{"compound": "Ru (ruthenium)", "space_group": "Fm-3m, #225", "system": "[111] compression with full transverse and shear relaxation", "method": "DFT-r2SCAN", "remark": "past the first instability in r2SCAN", "transverse strain ε_[1-10] under an applied compressive strain of 6% [%]": 1.4, "transverse strain ε_[1-10] under an applied compressive strain of 8% [%]": 2.1, "transverse strain ε_[1-10] under an applied compressive strain of 10% [%]": 3.0, "transverse strain ε_[1-10] under an applied compressive strain of 12% [%]": 4.0, "transverse strain ε_[1-10] under an applied compressive strain of 14% [%]": 5.5, "transverse strain ε_[1-10] under an applied compressive strain of 15% [%]": 6.5}